V<sub>2</sub>NaBr<sub>6</sub> (space group Fdd2, No. 43), transition: Curie; PBE+U linear response, Monte Carlo; Curie temperature by linear response 48 K
spinel MnFe2O4 (space group Fd-3m), transition: Curie; r2SCAN linear response, Monte Carlo; Curie temperature by linear response 835 K; vs measured: Curie temperature = 300 °C (polycrystal)
TcVCl<sub>4</sub>F<sub>2</sub> (space group C2/m, No. 12), transition: Curie; r2SCAN linear response, Monte Carlo; Curie temperature by linear response 264 K
GaCo<sub>3</sub> (space group Fm-3m, No. 225), transition: Curie; PBE linear response, Monte Carlo; Curie temperature by linear response 906 K